Calculated properties

Crystal & Symmetry & Case & Theory & Valence band maximum below the vacuum level [eV] \\
\hline
Mg$_{2}$In$_{2}$Se$_{5}$ & P$\bar{3}$m1, trigonal & (0001) face & r2SCAN+rVV10 & 5.5 \\
GeSiO4 & Cmmm & (100) surface & r²SCAN & 8.0 \\
Sr$_{4}$ZrN$_{4}$ & P$\bar{1}$, triclinic & (011) face & r²SCAN & 1.9 \\
BiAlTeO$_{6}$ & P312, trigonal & (0001) face & r2SCAN+rVV10 & 5.5 \\
ScIn(AsO$_{4}$)$_{2}$ & C2/m, monoclinic & (112) face & r²SCAN & 7.6 \\
CaAl$_{2}$O$_{4}$ & Cmcm, orthorhombic & (130) face & r²SCAN & 5.2 \\
Sc$_{18}$WMo$_{2}$O$_{36}$ & P$\bar{3}$, trigonal & (0001) face & r²SCAN & 7.0 \\
Zn$_{2}$Al$_{3}$CrO$_{8}$ & R$\bar{3}$m, rhombohedral & (01$\bar{1}$2) face & r²SCAN & 5.7 \\
BaMn(AsO$_{4}$)$_{2}$ & C2/m, monoclinic & (11$\bar{2}$) face & r2SCAN+U & 7.7 \\
Ra3In2(PO4)4 & P21/c & (010) surface & r²SCAN & 6.1 \\
ordered MgSe$_{0.75}$S$_{0.25}$ & R3m, rhombohedral & (11$\bar{2}$0) face & r²SCAN & 6.4 \\
Sr$_{3}$SnH$_{2}$ & Cmcm, orthorhombic & (221) face & r²SCAN & 2.8 \\